First-principles data

| Crystal | Functional | Remark | Bond dissociation energy at 0 K [eV] |
|---|---|---|---|
| splitting of a free B(GeH<sub>3</sub>)Cl<sub>2</sub> molecule into neutral B(GeH<sub>3</sub>)Cl and Cl fragments | PBE0-D3(BJ)//ωB97X-D3(BJ) | not checked against measurements | 5.03 |
| gas-phase dissociation AsEt → As + C2H5 | CCSD(T)//ωB97X-D3(BJ) | not checked against measurements | 2.14 |